Computed values

| Formula | System | Functional | Remark | Result |
|---|---|---|---|---|
| all-amorphous Al2O3-on-InGaZnO4 stack | O atom (bonded to 2 Ga at 1.89 to 1.97 Å and 1 Zn at 2.03 Å; 2.3 Å from the defect's centre; 2.3 Å into the amorphous InGaZnO4 from the interface) at N on O's site with added H (charge 0; 0.7 Å into the amorphous InGaZnO4 from the interface) in a stack | HSE06 ΔSCF | atoms' shifts narrowly missed their lab check; one small model of the interface; includes a wider rearrangement of the stack | O 1s chemical shift from the average binding energy in the bulk-like region of the amorphous InGaZnO4 in the absence of the defect -0.55 eV |
| SiO2/Al0.25Ga0.75N system (polar Al0.25Ga0.75N orientations) | Ga atom (bonded to 1 O at 1.90 Å and 3 N at 1.91 to 1.94 Å; bonded to the added O; 1.4 Å into the Al0.25Ga0.75N from the interface at the N face (000-1) of Al0.25Ga0.75N) at an N dangling bond (backed by two Ga and one Al) with O in place of the N (charge 0; 1.1 Å into the Al0.25Ga0.75N from the interface at the N face (000-1) of Al0.25Ga0.75N) in a stack | PBEsol ΔSCF on HSE06 geometries | atoms' shifts narrowly missed their lab check; one small model of the interface | EB(Ga 2p) − ⟨EB⟩(Ga 2p inside defect-free Al0.25Ga0.75N) 0.56 eV; initial-state Ga 2p CLS vs. the mean line of the defect-free Al0.25Ga0.75N interior 0.29 eV; ΔEB(Ga 2p), final-state component, referred to the average line inside the Al0.25Ga0.75N in the defect-free structure 0.27 eV |